DFT results

HSE06 predicts that an O vacancy near the interface between monoclinic HfO2(001) and amorphous SiO2, HfO2 on top (2.2 Å into the amorphous SiO2 from interface 1, total charge 0, reaction: Si-Si + H2O → Si-OH + H-Si) (remark: one path at one site in one model; a route with other bond changes is lower; an end point may not be fully relaxed; not checked against measurements) has an ETS − EIS of 1.59 eV and an activation energy of the reverse reaction of 2.54 eV.

HISS gives Si dangling bond with two Si and one O back bonds near the Si(001)/SiO2 interface (1.2 Å into the Si from interface 1, total charge 0, reaction: Si• + HF → Si-F + H) (remark: one path at one site in one model; the released atom ends up bonded, not free; not checked against measurements) an ETS − EIS of 1.06 eV, an activation energy of the reverse reaction of 2.07 eV and an energy of reaction (final minus initial state) of -1.01 eV.

r2SCAN+rVV10 predicts that a regular Hf-O bond near the interface of amorphous HfO2 on amorphous InGa3Zn2O8 (1.6 Å into the amorphous HfO2 from interface 2, total charge 0, reaction: Hf-O + H2 → Hf-H + H-O) (remark: one path at one site in one model; not checked against measurements) has an ETS − EIS of 0.89 eV, an activation energy of the reverse reaction of 0.30 eV and an energy of reaction (final minus initial state) of 0.58 eV.

HSE06 predicts that an O vacancy near the interface of amorphous SiO2 on amorphous InGaZnO4 (model 2) (1.8 Å into the amorphous SiO2 from interface 2, total charge +2, reaction: H in the O vacancy + H on a nearby anion → the vacancy + H2) (remark: one path at one site in one model; not checked against measurements) has an ETS − EIS of 1.70 eV, an activation energy of the reverse reaction of 1.07 eV and an energy of reaction (final minus initial state) of 0.63 eV.

r2SCAN+rVV10 predicts that a Ga dangling bond (backed by three N) near the interface of Si3N4 on the polar faces of GaN (0.6 Å into the GaN from interface 1, the Ga face, (0001), of GaN against Si3N4, total charge 0, reaction: Ga-H + H′2 → Ga-H′ + HH′) (remark: one path at one site in one model; not checked against measurements) has an ETS − EIS of 1.17 eV, an activation energy of the reverse reaction of 1.17 eV and an energy of reaction (final minus initial state) of 0.00 eV.

r2SCAN gives a regular Si-O bond near the interface of Si4O5N2 on Si(001) (0.7 Å into the Si from interface 1, total charge 0, reaction: Si-O + HF → Si-F + H-O) (remark: one path at one site in one model; not checked against measurements) an ETS − EIS of 0.41 eV, an activation energy of the reverse reaction of 1.43 eV and an energy of reaction (final minus initial state) of -1.01 eV.

r2SCAN gives a C₃-back-bonded Si dangling bond near the polar-face interfaces of nitrided SiO2 with 4H-SiC (0.7 Å into the 4H-SiC from interface 1, the Si face, (0001), of 4H-SiC against nitrided SiO2, total charge 0, reaction: Si• + H2 → Si-H + H) (remark: one path at one site in one model; a doubtful saddle; no saddle lies above both ends; the same calculation in HSE06 missed its lab check) an ETS − EIS of 0.60 eV.

HISS predicts that a regular As-As bond near the interface of Al2O3 on As-terminated In0.5Ga0.5As(001) (1.2 Å into the In0.5Ga0.5As from interface 2, the lower As-terminated (001) face of In0.5Ga0.5As against Al2O3, total charge +1, reaction: among the atoms of As-H-As, a step that breaks As-As and As-H and forms As-As and O-H) (remark: one path at one site in one model; a more direct path may be much lower; more than one step, with one saddle converged; not checked against measurements) has an ETS − EIS of 2.02 eV and an activation energy of the reverse reaction of 0.81 eV.

r2SCAN+rVV10 predicts that regular network Hf-O bond near the interface of a-In3GaZn2O8 with an a-HfO2 overlayer (1.7 Å into the amorphous HfO2 from interface 1, total charge 0, reaction: among the atoms of Hf-O + H2, a step that breaks Zn-O and H-H and forms In-H, Zn-O and O-H) (remark: one path at one site in one model; a more direct path may be much lower; not checked against measurements) has an ETS − EIS of 0.37 eV and an activation energy of the reverse reaction of 0.46 eV.

r2SCAN+rVV10 gives trivalent Si center back-bonded to two Si atoms and one O atom near the interface of Si(001)/SiO2/HfO2 (0.6 Å into the Si from interface 1, the upper (001) face of Si against SiO2, total charge 0, reaction: Si-H + H2O → Si-OH + H2) (remark: one path at one site in one model; not checked against measurements) an ETS − EIS of 3.24 eV.

RPBE gives a Si dangling bond (backed by three Si, a centre of the Pb family) near the interface of SiO2 on Si0.75Ge0.25(110) strained to Si (0.7 Å into the Si0.75Ge0.25 from interface 2, total charge 0, reaction: Si-H → bare Si + H in a nearby bond) (remark: one path at one site in one model; the same calculation in HSE06 missed its lab check) an ETS − EIS of 2.50 eV, an activation energy of the reverse reaction of 0.60 eV and an energy of reaction (final minus initial state) of 1.90 eV.

HSE06 predicts that a Ge dangling bond (backed by two O and one Ge) near the interface of GeO2 on Ge(001) (model 2) (1.1 Å into the amorphous GeO2 from interface 1, total charge 0, reaction: Ge• + HF → Ge-F + H) (remark: one path at one site in one model; a route with other bond changes is lower; an end point may not be fully relaxed; more than one step, with one saddle converged; the path dips below its start; not checked against measurements) has an ETS − EIS of 1.84 eV.

HISS predicts that a threefold-coordinated Ga with a dangling bond, bonded to two As and one O, near the interface of Al2O3 on the Ga-terminated GaAs(001) surface (0.5 Å into the GaAs from interface 2, the lower cation-terminated (001) face of GaAs against Al2O3, total charge 0, reaction: Ga-H → bare Ga + H on a nearby anion) (remark: one path at one site in one model; not checked against measurements) has an ETS − EIS of 1.63 eV, an activation energy of the reverse reaction of 0.27 eV and an energy of reaction (final minus initial state) of 1.37 eV.

LC-ωPBE predicts that a Si dangling bond (backed by two N and one O) near the interface of Si2N2O on Si(001) (3.4 Å into the amorphous Si2N2O from interface 2, total charge 0, reaction: Si• + H2 → Si-H + H) (remark: one path at one site in one model; the released atom ends up bonded, not free; an end point may not be fully relaxed; not checked against measurements) has an ETS − EIS of 0.85 eV.

HISS gives oxygen atom at a regular site near the amorphous Al2O3/amorphous In3GaZn2O8 interface (1.4 Å into the amorphous In3GaZn2O8 from interface 2, total charge +1, reaction: O-H → H on another O, sought towards the channel's middle) (remark: one path at one site in one model; an end point may not be fully relaxed; may include a change elsewhere in the stack; not checked against measurements) an ETS − EIS of 0.13 eV, an activation energy of the reverse reaction of 0.82 eV and an energy of reaction (final minus initial state) of -0.69 eV.

r2SCAN+rVV10 gives a N3≡Ga• dangling bond near the SiO2/Al0.25Ga0.75N polar-face interfaces (0.6 Å into the Al0.25Ga0.75N from interface 1, the metal face, (0001), of Al0.25Ga0.75N against SiO2, total charge 0, reaction: Ga• + H2O → Ga-OH + H) (remark: one path at one site in one model; the released atom ends up bonded, not free; may include a change elsewhere in the stack; the reactants have a lower arrangement; not checked against measurements) an ETS − EIS of 1.56 eV.